Computed values

tetragonal Na4SSe (space group #123), (001)-plane biaxial strain: +2%
functional: GW (G0W0@PBE)
calculated VBM–CBM gap: 3.79 eV

hexagonal SnFe3Ge2 (space group #187), ferromagnetic
functional: DFT (LDA)
calculated VBM–CBM gap: 0.00 eV

orthorhombic TiMo (space group #25)
functional: DFT-PBE
calculated VBM–CBM gap: 0.00 eV

tetragonal MgTaNbO6 (space group #113), uniaxial ε_[001] = -2.4%, ε_⊥ = 0
functional: DFT-PBEsol
calculated VBM–CBM gap: 2.52 eV